Simulation summary

formula & system & method & remark & binding energy E$_{b}$ of the oxygen 1s level with respect to the vacuum level of the surface without adsorbates (calibrated to one measured line) [eV] & oxygen 1s core-electron binding energy shift (ΔCEBE) from the same level in the substrate [eV] & initial-state contribution to the O 1s core-level shift relative to the substrate peak [eV] & final-state contribution to the O 1s core-level shift relative to the substrate peak [eV] \\
\hline
dehydrated amorphous SiO$_{2}$ with strained, exposed Si sites and 1.4 free OH/nm² & surface O atom (bonded to Si, and to B of the adsorbate; 0.9 Å below the adsorbate-free surface's top heavy atom) beside reacted BF3 (split into BF2 (on O) and F (on Si)), θ = 0.69 nm⁻² & r²SCAN ΔSCF on r²SCAN+rVV10 geometries & its lab check passed, but had no case like this; one small patch, and a learned potential made the glass; the surface is metastable, as it has a lower form; other products may be lower & 538.98 & 0.82 & 0.44 & 0.38 \\